Calculated properties

derived from a calculation of effective masses (r2SCAN on HSE06's structure, without spin-orbit coupling) run on Ba2MgMoO6 (Fm-3m) finished: average effective mass m* of the heavier carrier relative to that of the lighter carrier, calculated with r²SCAN = 1.90
derived from a calculation of effective masses (r2SCAN on HSE06's structure, without spin-orbit coupling) run on double perovskite Ba2CdTeO6 finished: average effective mass m* of the heavier carrier relative to that of the lighter carrier, calculated with r²SCAN = 9.46